[HSE06+D3(BJ)] InAgP2Se6 (#163), Au substitutional on Ag (Au_Ag), on 1 of 4 sublattice sites: computed width of the largest electronic gap close to EF = 1.264 eV, computed energy gap between occupied and unoccupied states = 1.264 eV
[HISS] Fr2PtH2 (I4/mmm), (100) surface, 6.6 Å film: workfunction = 2.57 eV
[r2SCAN+D4] LaKO2 (#194), neutral K vacancy (V_K), 32-atom cell, chemical potentials of the pure elements: formation energy = 3.79 eV
[evGW0@r2SCAN] ordered ScGa0.5Al0.5O3 (#148): computed bandgap energy = 7.49 eV
[HSE12] La2NiIn10 (I4/mmm), neutral In-on-La antisite, 26-atom cell (remark: doubtful): DOS near EF (about ±0.4 eV) = 0.244 states/eV per atom
[TM] theta-TaN (P-6m2), F substituting for N, 1 in 18: DOS near EF (about ±0.4 eV) = 0.138 states/eV per atom
[PBEsol] (100)-oriented double perovskite WCoSr2O6 surface (#87), t_film = 5.5 Å (remark: not the ground state): magnetic moment = 0.30 μB/atom
[LDA] CdCl2-type CdBr2, nanosheet, 5-layer stack: E_vac − E_VBM = 7.35 eV